First-principles data

Formula & Symmetry & Case & Functional & Remark & Result \\
\hline
a-InZnO (In:Zn = 1:2) & - & O atom (bonded to 2 In and 2 Zn; 3.25 Å from the defect) at an O vacancy holding one H (charge +1; as H on metal; the missing O was bonded to 2 In and 2 Zn; nearest metals Zn at 2.0 Å, Zn at 2.1 Å, In at 2.1 Å, In at 2.4 Å and Zn at 3.4 Å) & r²SCAN & such values missed their lab check; a learned potential made the glass & quadrupole coupling C_Q of ¹⁷O -1.31 MHz; field-gradient asymmetry η 0.66 \\
a shorted capacitor of polar (Pca21) HfO2 (001) between TaN(001) electrodes & - & 8 cation planes thick, rock-salt TaN strained to fit the film, abrupt single-domain model, polarization counted from cubic fluorite, at the interface that the polarization points away from & r2SCAN+rVV10 & not checked against measurements; the electrode is strained by up to 6.4%; an electrode reconstructed & areal density of contacts from the film's O to the electrode's Ta 7.6 per nm²; shortest length of contacts from the film's O to the electrode's Ta 1.93 Å; mean length of contacts from the film's O to the electrode's Ta 1.99 Å; areal density of contacts from the film's Hf to the electrode's N 1.9 per nm²; shortest length of contacts from the film's Hf to the electrode's N 2.48 Å; mean length of contacts from the film's Hf to the electrode's N 2.48 Å \\
wurtzite-structure AlN containing 16.7 at.% magnesium and 16.7 at.% tin relative to total cations & - & unstressed, disorder represented by a single Al$_{32}$Mg$_{8}$Sn$_{8}$N$_{48}$ quasirandom cell & PBEsol & the same calculation in HSE06 missed its lab check & calculated band gap (counting any defect levels) 1.4 eV \\
hydroxylated m-HfO$_{2}$($\bar{1}$11), OH_t = 2.3 nm⁻² and OH_br = 2.3 nm⁻² (t = terminal, br = bridging) & - & reaction O-H* + SiH2(NEt2)2 → O-SiH2(NEt2)* + HNEt2 (first ligand exchange), 1.31 nm² surface cell & r2SCAN+rVV10 & this method missed its lab check on barriers; a barrierless path may exist; a higher saddle may lie on the way; a lower path may exist; the by-product is still bonded; the reference surface relaxed to a lower form & reverse barrier (from the adsorbed products) 0.21 eV \\
an N vacancy near the interface of Si3N4 on Si(111) & - & 2.2 Å into the amorphous Si3N4 from interface 2, at a site bonded to 3 Si & TASK & one site in one model; the same calculation in HSE06 missed its lab check & effective correlation energy U (charge 0) -1.35 eV \\
A-type La$_{2}$O$_{3}$ & - & Er$_{\mathrm{La}}$ & r²SCAN & - & distance from the Er atom to its nearest neighbour, O (charge +2) 2.15 Å; displacement of the Er atom from the lattice site (charge +2) 0.36 Å; distance from the Er atom to its nearest neighbour, O (charge 0) 2.20 Å; displacement of the Er atom from the lattice site (charge 0) 0.13 Å; distance from the Er atom to its nearest neighbour, O (charge -1) 2.17 Å; displacement of the Er atom from the lattice site (charge -1) 0.13 Å \\
diamond cubic Si & No. 227 & (Vac$_{\mathrm{Si}}$–Se$_{\mathrm{Si}}$) defect complex, charge +1, spin 1/2, about Cs symmetry, nucleus: Si with 4 Si at 2.34 to 2.38 Å, 5.92 Å from the atom with the most spin, mean of 2 alike & r2SCAN on HSE06 geometries & the isotropic part lacks core polarization & isotropic ²⁹Si hyperfine coupling a -20.5 MHz; axial ²⁹Si hyperfine coupling b (A∥ = a + 2b) -3.43 MHz \\
the gas-phase dissociation Co(SiCl3)(CO)4 → Co(CO)4 + SiCl3 & - & - & PBE0-D3(BJ)//ωB97X-D3(BJ) & not checked against measurements; the double hybrid and the other functionals disagree & bond dissociation energy at 0 K 2.45 eV \\
vacant O site in amorphous Ga–Zn oxide (Ga:Zn = 1:5) & - & O site with 1 Ga + 2 Zn neighbours, averaged over 6 sites & HSE06 & a learned potential made the glass; not checked against measurements; the RPA puts such levels lower in energy & transition level below conduction band (+2/0) 0.43 eV; transition level below conduction band (+2/0, after any downhill hop at each charge) 0.27 eV; transition level below conduction band (+2/0, with both charges kept at one site) 0.43 eV \\
loss of Cl⁻ from CH$_{2}$ClCH$_{2}$Cl on gas-phase electron attachment to leave neutral CH$_{2}$ClCH$_{2}$ & - & parent molecule: 1,2-dichloroethane & ωB97M-V//ωB97X-D3(BJ) & not checked against measurements & thermochemical threshold energy at 0 K -0.01 eV \\
Ru(0001), with a quarter layer of O in hcp hollows (2×2) & - & O atom (in CO; bonded to C) of reacted COS (split into CO (on Ru) and S (on Ru)), coverage 0.99 per nm² & r2SCAN on r2SCAN+rVV10 geometries & other products may be lower & Bader charge of O (ground state) -1.12 e; Bader charge of O (with the core hole, counting its charge) -0.71 e; adsorbate's gain of Bader electrons with the core hole (which overstates the charge transfer) 0.93 \\
the reaction SiH2F* → SiH2* + F* on Mo(110) & - & - & RPBE//rev-vdW-DF2 & - & activation barrier from the adsorbed reactant 0.83 eV \\